| Compound | Symmetry | Case | Method | Remark | Result |
|---|---|---|---|---|---|
| (001)-oriented Pt4La3Ge2 surface | C2/m, monoclinic | 16.5 Å slab | BLYP | - | work function φ 2.99 eV |
| ilmenite-type zinc metatitanate | - | Ge(O), 1 in every 24 substituted | HSE06 | doubtful: the cells may differ in a second way, such as a distortion that only some of them made, so their differences needn't come from the stated change | a-axis lattice constant 5.231 Å; cell parameter along the c axis 14.93 Å; average distance from the dopant site to its 4 nearest neighbors 2.326 Å; relative variation of the volume per atom 9.941 % |